Simulation summary

| compound | symmetry | theory | formation energy [eV per atom] | experiment |
|---|---|---|---|---|
| Cs₂ReCl₆ (cesium rhenium chloride) | Fm3̄m | r2SCAN | -1.7 | - |
| TiP2Se3S3 | P-3 | r2SCAN | -0.6 | - |
| Pb₂PtI₆ (lead platinum iodide) | P2₁/c | r2SCAN | -0.5 | - |
| RbMnCrSe₂ (rubidium manganese chromium selenide) | P3m1 | r2SCAN | -0.9 | - |
| Ti₆IrGe (titanium iridium germanide) | F4₁32 | r2SCAN | -0.6 | - |
| AcCuSe₂ (actinium copper selenide) | P2₁/c | r2SCAN | -1.5 | - |
| Ba₂Ni₂O₅ (barium nickel oxide) | I4₁/amd | PBEsol | -1.7 | - |
| PbSe₂ (lead selenide) | I4/mcm | r2SCAN | -0.4 | - |
| As₂Ta₃Te₂ | R3m | r2SCAN+rVV10 | -0.5 | - |
| YNi4Au | F-43m | r2SCAN | -0.3 | - |
| Ge₃Mn₅N | P6₃/mcm | r2SCAN | -0.2 | - |
| InS (indium sulfide) | Pccn | PBE | -0.5 | InS (Pnnm): formation enthalpy -138.1 kJ/mol (298.15 K) |
| NaRhO₃ (sodium rhodium oxide) | Pnma | r2SCAN | -1.0 | - |
| S₄SiTl₄ | Cc | PBE | -0.5 | - |
| CdPt₃O₆ (cadmium platinum oxide) | Cmmm | r2SCAN | -0.8 | - |
| RaAl₂O₄ (radium aluminum oxide) | I4̄ | HSE06 | -3.1 | - |